Crystal	Space group	Case	Theory	Surface energy [J/m2]
Ni2ZrSn	Fm-3m	(110) surface, no spin	PBE	1.43
CaThGe3	P-4m2	(001) surface	r2SCAN	0.48